First-principles data

compound; space group; case; functional; remark; result
Bi12TiO20; I23; Sn on Bi's site; HSE06; -; "charge-state transition level (−/+) referenced to the VBM 2.15 eV; charge-state transition level (−/+) under the CBM 1.38 eV"
Ba2ScSbO6; Fm-3m; N on O's site; r2SCAN with HSE06 band edges; -; "charge-state transition level (0/+) referenced to the VBM 1.32 eV; charge-state transition level (0/+) under the CBM 4.02 eV; charge-state transition level (−/0) referenced to the VBM 2.19 eV; charge-state transition level (−/0) under the CBM 3.16 eV"
aluminum nitride; -; substitutional Li on the Al site next to substitutional Ga on the Al site; HSE06; -; "charge-state transition level (0/+) referenced to the VBM 0.46 eV; charge-state transition level (0/+) under the CBM 5.14 eV; charge-state transition level (−/0) referenced to the VBM 1.12 eV; charge-state transition level (−/0) under the CBM 4.48 eV; charge-state transition level (2−/−) referenced to the VBM 1.82 eV; charge-state transition level (2−/−) under the CBM 3.78 eV"
In4As3P; Pmm2; Sn on In's site, site 1a at 0 0 0; r2SCAN+rVV10 with HSE06 band edges; -; "charge-state transition level (0/+) referenced to the VBM 0.63 eV; charge-state transition level (0/+) under the CBM 0.00 eV"
m-hafnium oxide; -; N interstitial defect next to substitutional F on the O site; PBE0; "F_O–N_i(-2) can rearrange into a lower defect; F_O–N_i can rearrange into a lower defect"; charge-state transition level (2−/0) referenced to the VBM 3.69 eV
2H-MoS2; P63/mmc; Ag on Mo's site; HSE06; -; "charge-state transition level (−/0) referenced to the VBM 0.59 eV; charge-state transition level (−/0) under the CBM 0.86 eV; charge-state transition level (2−/−) referenced to the VBM 1.21 eV; charge-state transition level (2−/−) under the CBM 0.24 eV"
Ga2GeO5; Cmcm, No. 63; Ga-on-Ge antisite defect; DD-RSH-CAM; -; "charge-state transition level (+/2+) referenced to the VBM 1.94 eV; charge-state transition level (+/2+) under the CBM 4.17 eV; charge-state transition level (−/+) referenced to the VBM 2.34 eV; charge-state transition level (−/+) under the CBM 3.78 eV"
NaTa3O8; Ibam; Gd on Na's site; HSE06; "further charges may be stable; 4f levels left out"; "charge-state transition level (+/2+) referenced to the VBM 4.19 eV; charge-state transition level (+/2+) under the CBM 0.04 eV; charge-state transition level (0/+) referenced to the VBM 4.22 eV; charge-state transition level (0/+) under the CBM 0.01 eV"
C16H16O5S; P-1, No. 2; substitutional Cl on the O site, Wyck. 2i, x/a = 0.1, y/b = 0.23, z/c = 0.45; HSE06; further charges may be stable; "charge-state transition level (0/+) referenced to the VBM 1.13 eV; charge-state transition level (0/+) under the CBM 2.68 eV"
CaAl2Si2-type BaCd2As2; P-3m1; As vacancy; DD-RSH-CAM; further charges may be stable; "charge-state transition level (0/+) referenced to the VBM 1.04 eV; charge-state transition level (0/+) under the CBM 0.00 eV"
SnCaF6; R-3, No. 148; F vacancy defect; DD-RSH-CAM; -; "charge-state transition level (0/+) referenced to the VBM 9.23 eV; charge-state transition level (0/+) under the CBM 4.00 eV; charge-state transition level (−/0) referenced to the VBM 9.96 eV; charge-state transition level (−/0) under the CBM 3.27 eV"
indium antimonide; -; H interstitial defect; r2SCAN+rVV10 with HSE06 band edges; -; "charge-state transition level (0/+) referenced to the VBM 0.36 eV; charge-state transition level (0/+) under the CBM 0.00 eV"
hexagonal yttrium oxysulfide; P-3m1, No. 164; O vacancy defect; r2SCAN with HSE06 band edges; -; "charge-state transition level (+/2+) referenced to the VBM 2.04 eV; charge-state transition level (+/2+) under the CBM 2.10 eV; charge-state transition level (0/+) referenced to the VBM 2.88 eV; charge-state transition level (0/+) under the CBM 1.26 eV; charge-state transition level (−/0) referenced to the VBM 3.95 eV; charge-state transition level (−/0) under the CBM 0.19 eV"
potassium beryllium phosphate; Pna2_1, No. 33; K vacancy defect; r2SCAN with HSE06 band edges; further charges may be stable; "charge-state transition level (−/0) referenced to the VBM 1.71 eV; charge-state transition level (−/0) under the CBM 5.50 eV"
Li3NbO4; I-43m; Nb on Li's site; DD-RSH-CAM; -; "charge-state transition level (3+/4+) referenced to the VBM 4.04 eV; charge-state transition level (3+/4+) under the CBM 3.33 eV; charge-state transition level (2+/3+) referenced to the VBM 4.23 eV; charge-state transition level (2+/3+) under the CBM 3.14 eV; charge-state transition level (+/2+) referenced to the VBM 4.97 eV; charge-state transition level (+/2+) under the CBM 2.40 eV"
ZnMg2Te3; Cc, No. 9; substitutional Al on the Mg site, Wyckoff position 4a (0, 0.08, 0); DD-RSH-CAM; -; "charge-state transition level (−/+) referenced to the VBM 2.85 eV; charge-state transition level (−/+) under the CBM 0.69 eV"